Within DFT (r2SCAN), 6.25 cat.% La + 6.25 cat.% Sc co-doped tetragonal HfO₂ (P42/nmc) with compensating O vacancies on 3.12% of O sites (relaxed lattice parameters and positions (zero stress), one Hf₂₈La₂Sc₂O₆₂ SQS, no configurational averaging) (remark: not checked against measurements; the tetragonal cell is distorted, and is tetragonal only on average) is found to have a shortest axis of the pseudocubic unit cell of 5.097 Å, a length of the middle pseudocubic axis of 5.102 Å and a long-axis lattice parameter of the pseudocubic cell of 5.179 Å.
Within DFT (LDA), monoclinic (P21/c) ZrO2 (clamped to the polar phase's (001) plane at -1% biaxial strain, in its own lowest orientation) (remark: not checked against measurements) is found to have a shortest axis of the pseudocubic unit cell of 4.966 Å, a length of the middle pseudocubic axis of 5.161 Å and a long-axis lattice parameter of the pseudocubic cell of 5.276 Å.
Within DFT (r2SCAN), non-polar orthorhombic (Pbcn) HfO2 with Y on 6.25% of the cation sites, compensating vacancies on 1.56% of the O sites and uncompensated vacancies on 3.12% of the O sites (stress-free, one quasi-random Hf30Y2O61 cell) (remark: not checked against measurements; an electronic state is unsure) is found to have a shortest axis of the pseudocubic unit cell of 4.938 Å, a length of the middle pseudocubic axis of 5.225 Å and a long-axis lattice parameter of the pseudocubic cell of 5.711 Å.
monoclinic (P21/c) HfO2 with La on 3.12% of the cation sites and F on 1.56% of the anion sites (stress-free, one quasi-random Hf31LaO63F cell) was studied in r2SCAN+rVV10 (remark: not checked against measurements), where its shortest axis of the pseudocubic unit cell equals 5.115 Å, its length of the middle pseudocubic axis equals 5.201 Å and its long-axis lattice parameter of the pseudocubic cell equals 5.274 Å.
Within DFT (LDA), Al-doped monoclinic HfO₂ (P21/c) with Al on 6.25% of cation sites and charge-compensating vacancies on 1.56% of O sites (epitaxially strained to the (111) plane of the polar phase at -1% biaxial strain, in its own lowest-energy orientation, single Hf₃₀Al₂O₆₃ SQS) (remark: not checked against measurements; the monoclinic phase is strongly distorted) is found to have a shortest axis of the pseudocubic unit cell of 4.987 Å, a length of the middle pseudocubic axis of 5.071 Å and a long-axis lattice parameter of the pseudocubic cell of 5.269 Å.
Within DFT (LDA), charge-compensated Mg-doped tetragonal HfO₂ (P42/nmc) with Mg on 3.12% of cation sites and vacancies on 1.56% of O sites (epitaxially strained to the (001) plane of the polar phase at 0% biaxial strain, in its own lowest-energy orientation, single Hf₃₁MgO₆₃ SQS) (remark: not checked against measurements; the tetragonal cell is distorted, and is tetragonal only on average) is found to have a shortest axis of the pseudocubic unit cell of 4.975 Å, a length of the middle pseudocubic axis of 5.035 Å and a long-axis lattice parameter of the pseudocubic cell of 5.174 Å.
Within DFT (LDA), La-doped monoclinic ZrO₂ (P21/c) with La on 6.25% of cation sites and charge-compensating vacancies on 1.56% of O sites (epitaxially strained to the (001) plane of the polar phase at -2% biaxial strain, in its own lowest-energy orientation, single Zr₃₀La₂O₆₃ SQS) (remark: not checked against measurements) is found to have a shortest axis of the pseudocubic unit cell of 4.941 Å, a length of the middle pseudocubic axis of 5.134 Å and a long-axis lattice parameter of the pseudocubic cell of 5.323 Å.
antipolar o-Hf₀.₅Zr₀.₅O₂ (Pbca) doped with 12.5 cat.% La and with F on 6.25% of the anion sites (relaxed lattice parameters and positions (zero stress), one Hf₁₄Zr₁₄La₄O₆₀F₄ SQS, no configurational averaging) was studied in r2SCAN+rVV10 (remark: not checked against measurements), where its shortest axis of the pseudocubic unit cell equals 5.111 Å, its length of the middle pseudocubic axis equals 5.168 Å and its long-axis lattice parameter of the pseudocubic cell equals 5.301 Å.
Within r2SCAN+rVV10, tetragonal (P42/nmc) Hf0.5Zr0.5O2 with In on 18.8% of the cation sites and compensating vacancies on 4.69% of the O sites (stress-free, one quasi-random Hf13Zr13In6O61 cell) (remark: not checked against measurements; the tetragonal cell is distorted, and is tetragonal only on average; nearer to cubic than to tetragonal) is found to have a shortest axis of the pseudocubic unit cell of 5.103 Å, a length of the middle pseudocubic axis of 5.103 Å and a long-axis lattice parameter of the pseudocubic cell of 5.122 Å.
charge-compensated Sb-doped tetragonal Hf₀.₅Zr₀.₅O₂ (P42/nmc) with Sb on 18.8% of cation sites and vacancies on 4.69% of O sites (relaxed lattice parameters and positions (zero stress), one Hf₁₃Zr₁₃Sb₆O₆₁ SQS, no configurational averaging) was studied in DFT (LDA) (remark: not checked against measurements; the tetragonal cell is distorted, and is tetragonal only on average), where its shortest axis of the pseudocubic unit cell equals 5.080 Å, its length of the middle pseudocubic axis equals 5.105 Å and its long-axis lattice parameter of the pseudocubic cell equals 5.111 Å.
Within DFT (PBEsol), Y/Ta co-substituted HfO₂ (monoclinic, P21/c) with cation fractions of 6.25% and 6.25%, respectively (relaxed lattice parameters and positions (zero stress), one Hf₂₈Y₂Ta₂O₆₄ SQS, no configurational averaging) (remark: not checked against measurements) is found to have a shortest axis of the pseudocubic unit cell of 5.108 Å, a length of the middle pseudocubic axis of 5.184 Å and a long-axis lattice parameter of the pseudocubic cell of 5.279 Å.
Within r2SCAN+rVV10, Hf₀.₅Zr₀.₅O₂ with the monoclinic P21/c structure and 3.12% cationic substitution by C (relaxed lattice parameters and positions (zero stress), one Zr₁₆Hf₁₅CO₆₄ SQS, no configurational averaging) (remark: not checked against measurements) is found to have a shortest axis of the pseudocubic unit cell of 5.131 Å, a length of the middle pseudocubic axis of 5.186 Å and a long-axis lattice parameter of the pseudocubic cell of 5.299 Å.